Simulation summary

* Al(CH3)(N(CH3)2)2(ads) on Al-terminated Al3Ti(110): detailed balance with unit sticking on r²SCAN+rVV10//rev-vdW-DF2 (remark: the same calculation in rev-vdW-DF2 missed its lab check on binding energies) log10 of the desorption rate constant in s⁻¹ (400 °C) -0.2
* NiCl2* on Al-terminated Ni2Al3(10-11): detailed balance with unit sticking on RPBE//rev-vdW-DF2 (remark: the same calculation in rev-vdW-DF2 missed its lab check on binding energies) log10 of the desorption rate constant in s⁻¹ (200 °C) -31.0, log10 of the desorption rate constant in s⁻¹ (300 °C) -22.7, log10 of the desorption rate constant in s⁻¹ (400 °C) -16.9
* Ti(CH3CH(CH3)O)4 adsorbed on Si-terminated C54-TiSi2(111): detailed balance with unit sticking on r²SCAN+rVV10//rev-vdW-DF2 (remark: the same calculation in rev-vdW-DF2 missed its lab check on binding energies) log10 of the desorption rate constant in s⁻¹ (200 °C) -0.4, log10 of the desorption rate constant in s⁻¹ (300 °C) 3.3, log10 of the desorption rate constant in s⁻¹ (400 °C) 5.9
* AlH2(Me-amd) on RuAl(110) terminated by both Al and Ru, Me-amd: N,N'-dimethylacetamidinate: detailed balance with unit sticking on rev-vdW-DF2 (remark: this method missed its lab check on binding energies) log10 of the desorption rate constant in s⁻¹ (200 °C) -24.1, log10 of the desorption rate constant in s⁻¹ (300 °C) -17.0, log10 of the desorption rate constant in s⁻¹ (400 °C) -12.0
* Mo(CO)6 on (110)-oriented tetragonal MoSi2 with a mixed Mo/Si terminating layer: detailed balance with unit sticking on rev-vdW-DF2 (remark: this method missed its lab check on binding energies) log10 of the desorption rate constant in s⁻¹ (200 °C) 5.7, log10 of the desorption rate constant in s⁻¹ (300 °C) 7.8, log10 of the desorption rate constant in s⁻¹ (400 °C) 9.2
* adsorbed HF on the Al-terminated ZrAl3(110) slab in the D0₂₃ structure: detailed balance with unit sticking on RPBE//rev-vdW-DF2 (remark: the same calculation in rev-vdW-DF2 missed its lab check on binding energies; some starts fell apart, so it may be short-lived) log10 of the desorption rate constant in s⁻¹ (200 °C) 13.7, log10 of the desorption rate constant in s⁻¹ (300 °C) 13.8, log10 of the desorption rate constant in s⁻¹ (400 °C) 13.8
* HBr adsorbed on the ScSi (010) face terminated by scandium and silicon (c axis shortest, b axis longest): detailed balance with unit sticking on rev-vdW-DF2 (remark: this method missed its lab check on binding energies; some starts fell apart, so it may be short-lived) log10 of the desorption rate constant in s⁻¹ (200 °C) 9.8, log10 of the desorption rate constant in s⁻¹ (300 °C) 10.6, log10 of the desorption rate constant in s⁻¹ (400 °C) 11.1
* cyclo[CH2CH2CH2CH2CH2CH2CHCH] adsorbate on the Al/Cu-terminated (001) surface of CuAl in its η2 phase (axis setting b < c < a): detailed balance with unit sticking on r²SCAN+rVV10//rev-vdW-DF2 (remark: the same calculation in rev-vdW-DF2 missed its lab check on binding energies) log10 of the desorption rate constant in s⁻¹ (200 °C) 4.0, log10 of the desorption rate constant in s⁻¹ (300 °C) 6.5, log10 of the desorption rate constant in s⁻¹ (400 °C) 8.2
* adsorbed Si2H6 on the silicon-terminated (210) surface of HfSi (indexed with b < c < a): detailed balance with unit sticking on r²SCAN+rVV10//rev-vdW-DF2 (remark: the same calculation in rev-vdW-DF2 missed its lab check on binding energies; an adsorbate has partly split) log10 of the desorption rate constant in s⁻¹ (200 °C) -4.8, log10 of the desorption rate constant in s⁻¹ (300 °C) -0.9, log10 of the desorption rate constant in s⁻¹ (400 °C) 1.8
* Rh(acac)3 adsorbate on the Al/Rh-terminated RhAl(110) slab, acac: acetylacetonate: detailed balance with unit sticking on optB88-vdW//rev-vdW-DF2 (remark: the same calculation in rev-vdW-DF2 missed its lab check on binding energies) log10 of the desorption rate constant in s⁻¹ (200 °C) 5.3, log10 of the desorption rate constant in s⁻¹ (300 °C) 8.3, log10 of the desorption rate constant in s⁻¹ (400 °C) 10.4
* cyclo[C(CHCHO)CHCHCHCH] adsorbed on Rh(100): detailed balance with unit sticking on RPBE//rev-vdW-DF2 (remark: the same calculation in rev-vdW-DF2 missed its lab check on binding energies) log10 of the desorption rate constant in s⁻¹ (200 °C) -8.0, log10 of the desorption rate constant in s⁻¹ (300 °C) -3.2, log10 of the desorption rate constant in s⁻¹ (400 °C) 0.2
* C6H6 adsorbed on Si/Ti-terminated Ti5Si3(0001): detailed balance with unit sticking on RPBE//rev-vdW-DF2 (remark: the same calculation in rev-vdW-DF2 missed its lab check on binding energies; the program warned about an electronic state) log10 of the desorption rate constant in s⁻¹ (200 °C) 12.9, log10 of the desorption rate constant in s⁻¹ (300 °C) 13.6, log10 of the desorption rate constant in s⁻¹ (400 °C) 14.0
* atomic iodine adsorbed on Si-terminated Mo5Si3(110): detailed balance with unit sticking on optB88-vdW//rev-vdW-DF2 (remark: the same calculation in rev-vdW-DF2 missed its lab check on binding energies) log10 of the desorption rate constant in s⁻¹ (200 °C) -18.2, log10 of the desorption rate constant in s⁻¹ (300 °C) -12.6, log10 of the desorption rate constant in s⁻¹ (400 °C) -8.6
* SiI3N(C(CH3)(NCH(CH3)2))(CH(CH3)2) adsorbed on Ni/Si-terminated NiSi(010) (axes b < a < c): detailed balance with unit sticking on optB88-vdW//rev-vdW-DF2 (remark: the same calculation in rev-vdW-DF2 missed its lab check on binding energies; the surface itself rearranges; a lower, chelated state may have been missed) log10 of the desorption rate constant in s⁻¹ (200 °C) 8.0, log10 of the desorption rate constant in s⁻¹ (300 °C) 9.8, log10 of the desorption rate constant in s⁻¹ (400 °C) 11.0
* cyclo[CH(SiI3)CHCHCHCH] adsorbed on Co/Si-terminated CoSi2(110): detailed balance with unit sticking on rev-vdW-DF2 (remark: this method missed its lab check on binding energies) log10 of the desorption rate constant in s⁻¹ (200 °C) 2.4, log10 of the desorption rate constant in s⁻¹ (300 °C) 5.6, log10 of the desorption rate constant in s⁻¹ (400 °C) 7.8
* AlH2(acac) adsorbed on Al/Cu-terminated θ-CuAl2(101), acac: acetylacetonate: detailed balance with unit sticking on optB88-vdW//rev-vdW-DF2 (remark: the same calculation in rev-vdW-DF2 missed its lab check on binding energies) log10 of the desorption rate constant in s⁻¹ (200 °C) 2.6, log10 of the desorption rate constant in s⁻¹ (300 °C) 5.6, log10 of the desorption rate constant in s⁻¹ (400 °C) 7.7
* AlH3* on Al-terminated NiAl(100): detailed balance with unit sticking on r²SCAN+rVV10//rev-vdW-DF2 (remark: the same calculation in rev-vdW-DF2 missed its lab check on binding energies) log10 of the desorption rate constant in s⁻¹ (200 °C) -16.6, log10 of the desorption rate constant in s⁻¹ (300 °C) -10.7, log10 of the desorption rate constant in s⁻¹ (400 °C) -6.7
* AlH2(dmap) adsorbed on Ni(111), dmap: 1-dimethylamino-2-propoxide: detailed balance with unit sticking on RPBE//rev-vdW-DF2 (remark: the same calculation in rev-vdW-DF2 missed its lab check on binding energies; some starts fell apart, so it may be short-lived) log10 of the desorption rate constant in s⁻¹ (200 °C) 10.6, log10 of the desorption rate constant in s⁻¹ (300 °C) 11.8, log10 of the desorption rate constant in s⁻¹ (400 °C) 12.7
* Al(CH3CH(CH2)CH3)2(Me-amd) adsorbed on Al/Ir-terminated IrAl(110), Me-amd: N,N'-dimethylacetamidinate: detailed balance with unit sticking on rev-vdW-DF2 (remark: this method missed its lab check on binding energies) log10 of the desorption rate constant in s⁻¹ (200 °C) -2.9, log10 of the desorption rate constant in s⁻¹ (300 °C) 1.3
* Mo(C6H6)2* on the Mo/N-terminated β-Mo2N(001) surface: detailed balance with unit sticking on rev-vdW-DF2 (remark: this method missed its lab check on binding energies; an adsorbed state has a lower form, perhaps behind a barrier) log10 of the desorption rate constant in s⁻¹ (200 °C) -1.0, log10 of the desorption rate constant in s⁻¹ (300 °C) 2.2